First-principles data

- Ga dangling bond (backed by three As) with added OH near the interface of HfO2 on GaAs(110), 0.9 Å into GaAs from interface 2, the lower-side (110) GaAs–HfO2 interface: hybrid DFT (HSE06) (remark: one site in one model; the site was built around H, so may be tight; a lower structure may be missing; the passivant also bonds to other atoms; not checked against measurements) binding energy (positive if bound) relative to a free OH radical (charge 0 before and after) 4.38 eV, binding energy (positive if bound) relative to a free OH radical (Fermi level at the VBM of GaAs) 3.26 eV, binding energy (positive if bound) relative to a free OH radical (Fermi level at mid-gap of GaAs) 3.89 eV, binding energy (positive if bound) relative to a free OH radical (Fermi level at the CBM of GaAs) 4.27 eV
- zinc-blende SZn (F-43m), Sn_S: DFT (r2SCAN) (remark: this charge state isn't settled) Bader charge of the Sn atom (defect charge +2) 0.33 e, Bader charge of the Sn atom (defect charge +1) 0.05 e
- GeS2 with an amorphous structure, reaction S-S + NH3 → S-NH2 + H-S of one molecule with one S-S bond, at one 2.06 Å bond picked as typical, with the attacked S bonded to 2 S, and the leaving S to 1 S and 1 Ge at an angle of 96° to the bond: rev-vdW-DF2 on r²SCAN+rVV10 geometries (remark: barely checked against measurements; a learned potential made the glass; probably about 0.2 eV too low, to judge by coupled cluster on molecules) transition-state energy (relative to the free gas and the empty glass) 1.28 eV, activation barrier (from the molecule's lowest state beside the bond) 1.74 eV
- beta-Ga2O3, Zn_Ga-S_O associate, charge 0, spin 1/2, on the Ga site with 4 O at a mean 1.84 Å and the O site with 3 Ga at a mean 1.91 Å, about Cs symmetry, nucleus: Ga with 5 O at 1.94 to 2.12 Å and 1 S at 2.32 Å, 2.32 Å from the atom with the most spin, mean of 2 alike: DD-PBE0 on HSE06 geometries (remark: this charge is never the stable one; the isotropic part lacks core polarization) isotropic ⁶⁹Ga hyperfine coupling a -50.3 MHz, axial ⁶⁹Ga hyperfine coupling b (A∥ = a + 2b) -0.72 MHz